A C-for-N substitution (site 2 of 3) in monoclinic In6N3PAs2 in Cm (1 in 9) was studied in r2SCAN, where its computed E_LUMO − E_HOMO equals 0.000 eV.